Calculated properties

In3Al2P2Sb3 (R3m), -1.2% uniaxial strain along [1-100] / SOGGA / energy relative to the unstrained cell: 0.717 meV/atom / uniaxial stress, positive in tension: -0.762 GPa
Hf2Zr2SSe7 (P3m1) / rev-vdW-DF2 (remark: doubtful: the gap is so narrow that the bands may be inverted) / mean electron effective mass: 0.47 electron masses
CoSi2 (Pnnm) / revTPSS (remark: doubtful: it includes the strain energy of another functional's geometry) / formation energy: -0.29 eV per atom [experimental value: CoSi2 (Fm-3m): formation enthalpy = -24.6 kcal/mol (298 K)]
spinel ZnGa2O4 (Fd-3m), +1.5% biaxial strain in the (001) plane / TASK (remark: doubtful) / hole mass (harmonic mean over directions): 1.602 m_e
barium chromate(V) (R-3m), +0.75% biaxial strain in the (10-10) plane / r²SCAN (remark: doubtful: the cell's symmetry or starting geometry may have kept it from a lower structure) / calculated band gap: 0.00 eV
scheelite calcium wolframate / GGA-PBEsol / shear modulus (Hill average): 28.36 GPa / Young's modulus (Hill average): 76.24 GPa / elastic constant C11: 142.0 GPa / elastic constant C12: 70.47 GPa / elastic constant C13: 45.95 GPa [experimental value: shear modulus = 37 GPa, Young's modulus = 96 GPa, C11 = 146 GPa (tetragonal, single crystal, 298 K), C12 = 62.6 GPa (tetragonal, single crystal, 298 K), C13 = 39.2 GPa (tetragonal, single crystal, 298 K)]
Ti5Ru3 (Im-3m) / LDA+SOC / calculated band gap: 0.00 eV
Sn4SSe2Te (P4/mmm) / PET-MAD-S 1.6 (machine-learned potential) / formation energy: -0.36 eV per atom
K3TeO3F3 (R3) / MS2 / calculated smallest direct gap: 3.428 eV
Nb5Au2 (I4/mmm) / PET-OMat-S (machine-learned potential) / bulk modulus: 166 GPa
Y6NbO12 (R-3) / SOGGA / density of states within about 0.4 eV of the Fermi level: 0.582 states/eV per atom
ScInN2 (P3m1), -2.4% uniaxial strain along [0001] / WC / hole mass (harmonic mean over directions): 0.575 m_e
Cu2HgGeSe3Te (Amm2) / GGA-PBEsol / volume: 24.1 Å³ per atom
CsFe2As2 (I4/mmm) / PET-OMat-S (machine-learned potential) / formation energy: -0.27 eV per atom
Rb2VBr5 (I4mm), -0.8% uniaxial strain along [001] / HSE / largest spin moment on one atom: 1.994 μB
InAlS2Se (Cmc21) / MACE-MPA-0+D3(BJ) (machine-learned potential) / volume: 22.8 Å³ per atom
PbH3BrClF (Pnma), on the lattice of SnH3BrClF / HISS / calculated smallest direct gap: 4.753 eV / hole mass (harmonic mean over directions): 2.381 m_e
K4NaLiB2P4 (Cm), at 2 GPa / r2SCANh / calculated smallest direct gap: 2.824 eV / median energy of the optical transitions: 5.374 eV
α-TiAu, +1.6% uniaxial strain along [001], other dimensions held / SCAN / density of states within about 0.2 eV of the Fermi level: 0.506 states/eV per atom / mean Fermi velocity: 4.194 10⁵ m/s / energy relative to the unstrained cell: 2.966 meV/atom / uniaxial stress, positive in tension: 4.271 GPa
Sc3InO (Pm-3m) / LDA (VWN) / calculated band gap: 0.00 eV
AgCrF5 (Immm), spins ferromagnetic / DFT-LDA / net magnetic moment: 0.29 μB per atom
CrSn2O6 (P42/mnm), -0.8% uniaxial strain along [110] / v2-sregTM / calculated band gap: 0.39 eV
Co2Cu3Ni3 (Pm) / EAM (force field) (remark: without LO-TO splitting) / highest zone-center phonon frequency: 306 cm⁻¹
Ge3S2Te4 (P3m1) / vdW-DF-cx / density of states within about 0.2 eV of the Fermi level: 0.649 states/eV per atom